compound	system	theory	remark	reaction threshold energy from thermochemistry at 0 K [eV]
the gas-phase dissociative ionization e⁻ + RhOBr → RhBr + O⁺ + 2 e⁻	-	PBE0-D3(BJ)//ωB97X-D3(BJ)	not checked against measurements	17.52
the gas-phase dissociative electron attachment e⁻ + MgCl(NHMe) → Mg(NHMe)⁻ + Cl	-	ωB97M-V//ωB97X-D3(BJ)	not checked against measurements	3.81
gas-phase DEA reaction FeBr2(CO)4 + e⁻ → FeBr(CO)4 + Br⁻	-	r2SCAN-D4//ωB97X-D3(BJ)	not checked against measurements	-1.39
gas-phase dissociative electron attachment e⁻ + InMe → In + CH3⁻	-	B2GP-PLYP-D3(BJ)//ωB97X-D3(BJ)	not checked against measurements	2.22
gas-phase dissociative electron attachment e⁻ + i-C3F7 → CF3CCF3⁻ + F	parent molecule: heptafluoroisopropyl radical	PBE0-D3(BJ)//ωB97X-D3(BJ)	not checked against measurements	2.17
gas-phase dissociative ionization e⁻ + SiMe3(acac) → SiMe2(acac)⁺ + CH3 + 2 e⁻	acac: acetylacetonato	PBE0-D3(BJ)//ωB97X-D3(BJ)	not checked against measurements	7.19
the gas-phase dissociative ionization e⁻ + Sn(O)Me2 → Sn(O)Me + CH3⁺ + 2 e⁻	-	CCSD(T)//ωB97X-D3(BJ)	not checked against measurements	12.24
AlF2⁺ formation from gas-phase AlF2Br (e⁻ + AlF2Br → AlF2⁺ + Br + 2e⁻)	-	CCSD(T)//ωB97X-D3(BJ)	not checked against measurements	12.91
gas-phase dissociative ionization e⁻ + Ti(CF3)(OMe)3 → Ti(CF3)(OMe)2⁺ (rearranged) + OCH3 + 2 e⁻	-	B2GP-PLYP-D3(BJ)//ωB97X-D3(BJ)	not checked against measurements	10.11
electron ionization of gaseous Se(NH2)2 with neutral loss of Se(NH2) to leave NH2⁺ and 2 free electrons	-	PBE0-D3(BJ)//ωB97X-D3(BJ)	not checked against measurements	13.35
gas-phase dissociative ionization e⁻ + Hf(OiPr)4 → Hf(OiPr)3⁺ + OiPr + 2 e⁻	-	B2GP-PLYP-D3(BJ)//ωB97X-D3(BJ)	not checked against measurements	10.92
the gas-phase dissociative ionization e⁻ + H2NO → NH2 + O⁺ + 2 e⁻	-	ωB97M-V//ωB97X-D3(BJ)	not checked against measurements; unsure, as CCSD(T) disagrees	17.70